First-principles data

| Compound | Space group | System | Functional | Remark | Hf-177 isotropic HFCC [MHz] | ¹⁷⁷Hf anisotropic hyperfine parameter b (A∥ = a + 2b) [MHz] |
|---|---|---|---|---|---|---|
| polar orthorhombic hafnium oxide | Pca2₁, orthorhombic | V(O)–V(O) center, charge +1, spin 1/2, on the O site with 3 Hf at a mean 2.10 Å and the O site with 4 Hf at a mean 2.18 Å, about C1 symmetry, nucleus: Hf with 5 O at 2.03 to 2.22 Å, 3.85 Å from the atom with the most spin | DD-PBE0 on HSE06 geometries | hardly checked against measurements for such a metal; the electron may be partly the host's own; the orbital term is left out, and may be large; the isotropic part lacks core polarization | 29.0 | 7.79 |